Task: estimate the LDA result for Pb substituting for Ni in V3Ni (space group Pm-3n) (1 in 8).
Answer: density of states N(E) averaged over approximately EF ± 0.4 eV 1.358 states/eV per atom

Task: estimate the LDA result for Rh3Al4 (space group C2/m).
Answer: density of states N(E) averaged over approximately EF ± 0.4 eV 0.428 states/eV per atom

Q: What does SG4 give for Ca3LaTi4O12 (space group Pm)?
A: The density of states N(E) averaged over approximately EF ± 0.4 eV is 0.210 states/eV per atom.

Q: What does HISS give for Co3CuAu5In6 (space group Cm) (far pair)?
A: The density of states N(E) averaged over approximately EF ± 0.4 eV is 0.213 states/eV per atom, the spin polarization P close to the Fermi level is -14.16 % and the largest local magnetic moment (spin contribution) is 1.992 Bohr magnetons.

Q: What does PBEsol give for Pt on the Ni site in PdNi2Se2 (space group C2/m) (substitution level 1/16)?
A: The density of states N(E) averaged over approximately EF ± 0.4 eV is 0.747 states/eV per atom.

Task: estimate the HSE06 result for LaMoCuAl5 (space group C2).
Answer: density of states N(E) averaged over approximately EF ± 0.4 eV 0.402 states/eV per atom

Q: What does PBEsol give for La8SiSb5 (space group I-4)?
A: The density of states N(E) averaged over approximately EF ± 0.4 eV is 0.867 states/eV per atom.

Q: What does PBEsol give for a neutral Ga monovacancy (5-fold site) in LaRhGa6 (space group P4/mmm) (supercell of 32 atoms)?
A: The density of states N(E) averaged over approximately EF ± 0.4 eV is 0.382 states/eV per atom.